When SnBa₃S₄ (space group R3m, No. 160) is calculated with r²SCAN+rVV10, the net magnetization is 0.00 μB per atom. When MgKB₄ (space group P6/mmm, No. 191) (spin-orbit: if heavy) is calculated with r²SCAN with the coupling to phonons, the Sommerfeld coefficient γ (r2SCAN, SOC-corrected where applicable) is 6.02 mJ/(mol K²).